When C on Si's site near the interface of SiO2 on the polar faces of 4H-SiC (0.8 Å into the 4H-SiC from interface 1, the Si face, (0001), of 4H-SiC against SiO2) is calculated with HSE06 (remark: one site in one model; a metastable level; includes a wider rearrangement of the stack; its depth differs with its charge; this method missed its lab check), the defect level (+2/+1) above EV of 4H-SiC is 0.84 eV and the defect level (+1/0) above EV of 4H-SiC is 0.16 eV.
We ran r2SCAN+rVV10//rev-vdW-DF2 on cyclo[C(CH3)CH2CH2CH2CH] adsorbed on Sc/Si-terminated ScSi(010) (axes c < a < b) (remark: the same calculation in rev-vdW-DF2 missed its lab check; the program warned about an electronic state) and found that its E_ads (negative if bound) is -0.92 eV and its ΔEf [CH4(g)/H2(g) reference] is 5.02 eV.
When a Zn atom (bonded to 3 O at 1.98 to 2.13 Å and 1 Ga at 2.48 Å; 3.0 Å from the defect's centre; 1.3 Å into the amorphous In3GaZn2O8 from the interface) at an O vacancy with added H (charge +1; 0.4 Å into the amorphous HfO2 from the interface) in a stack of a-HfO2/a-In3GaZn2O8 stack is calculated with HSE06 (remark: one small model of the interface; atoms move off their sites; the passivant doesn't stay bonded at the defect), the IAO-derived net atomic charge q(Zn) in the ground state is 1.36 e.
We ran r2SCAN+rVV10 on the band of the rock of CH3 bonded to N (the 2nd highest in wavenumber of 4 such; one mode per cell) at the reacting site after the step O-H* + SiMe2(NMe2)2 → O-SiMe2(NMe2)* + HNMe2 on (101)-oriented alpha-cristobalite SiO2 with 4.9 Q3 Si-OH surface sites per nm² (cell area 1.6 nm²) (remark: such values missed their lab check in r2SCAN+rVV10; the product may have lower forms) and found that its ω_harm is 1181 cm⁻¹.